Computed values

DFT-PBEsol predicts that a (100)-oriented surface of Hf4N3 (space group I4/mmm) (11.3 Å film) has a computed band gap of 0.00 eV.
DFT (LDA) gives Si3CGe2 (space group P3m1) a density of states within about 0.4 eV of the Fermi level of 0.127 states/eV per atom.